DFT results

formula	symmetry	case	theory	energy relative to the unstrained cell [meV/atom]	mean in-plane stress, positive in tension [GPa]
tetragonal La2O2Se	I4/mmm	-0.5% biaxial strain in the (001) plane	MS1	0.687	-0.919